DFT results

According to DFT-r2SCAN, a pair of boron and nitrogen interstitials in hexagonal Ru in P63/mmc (supercell of 96 sites, d(B–N) = 2.70 Å, 2 host neighbors in common, CN(B–Ru) = 6, CN(N–Ru) = 6) has a relaxation volume change ΔV_rel on pairing of -0.2 Å^3, a maximum displacement d_max of the host atoms of 0.21 Å, a net Bader charge of boron of -0.03 e, a minimum B-Ru distance of 2.02 Å, a net Bader charge of nitrogen of -1.08 e and a minimum N-Ru distance of 2.00 Å.